| Crystal | Space group | Theory | Remark | Formation enthalpy [eV/atom] |
|---|---|---|---|---|
| Zr₃Pt₂ | #164 | MS-B86bl | - | -0.7 |
| In4SnSb | P4mm | PBEsol | - | 0.0 |
| KNaHgTe₂ | #119 | HSE06 | - | -0.8 |
| HfWSSe₃ | #156 | rev-vdW-DF2 | - | -0.9 |
| Au₂In₂BiSb | #115 | PET-OMat-S (machine-learned potential) | - | -0.1 |
| In₆P₃SbAs₂ | #12 | GAM | - | 0.3 |
| In2SiO5 | Cmcm | HSE06 | doubtful: it includes the strain energy of another functional's geometry | -1.9 |
| In3Al3P5Sb | P3m1 | optB86b-vdW | doubtful: it includes the strain energy of another functional's geometry | -0.3 |
| Sr₂Zn₃Al | #8 | N12 | - | -0.1 |
| In5GaN6 | P31m | revTPSS | doubtful: it includes the strain energy of another functional's geometry | 0.0 |
| Zn₂Pd₃PtSi₄ | #5 | PET-OMat-S (machine-learned potential) | - | -0.4 |
| ordered YNiGe₀.₅Si₀.₅ | #187 | HSE06 | - | -0.8 |
| YPtAu₂ | #123 | r2SCAN | - | -0.7 |
| MgAuZn | #6 | PBEsol | - | -0.3 |
| Ba2Cd2Au4ZnHg | C222 | r2SCAN | - | -0.5 |
| ZrIrRhIn | #119 | LDA | - | -0.7 |
| Ti₆Ga₂O | #164 | HSE06 | - | -0.9 |
| ordered Cd₀.₅Hg₀.₅Se₀.₅Te₀.₅ | #156 | r2SCAN | - | -0.4 |
| Hf2SSe3 | P-1 | r²SCAN+rVV10 | - | -1.6 |
| K₂FBr | #166 | SevenNet-l3i5 (machine-learned potential) | - | -2.2 |
| NbCo₃S₄ | #215 | MACE-MPA-0 (machine-learned potential) | not the ground state | -0.5 |
| ordered Cd₀.₂₅Hg₀.₇₅SnS | #8 | r2SCAN | doubtful: it includes the strain energy of another functional's geometry | -0.2 |
| Sc₂PtCuAl₄ | #38 | TM | doubtful: it includes the strain energy of another functional's geometry | -0.7 |
| LiScSSe | #156 | PET-OMat-S (machine-learned potential) | - | -1.7 |
| MgLa₂Al | #123 | PBEsol | - | -0.2 |
| CaMg₂PAs | #156 | PBEsol | - | -1.0 |
| ScInO3 | R-3 | PBEsol | - | -2.6 |
| YVSe4 | I41/amd | r2SCAN | - | -1.2 |
| Ti₃C₂P | #194 | HSE06 | - | -1.1 |
| MoIr₂Al | #123 | RPA@r²SCAN | - | -0.6 |
| Ag₄Al₃ | #71 | HSE06 | - | -0.1 |
| Al₂B₃N₅ | #44 | LDA | - | -1.3 |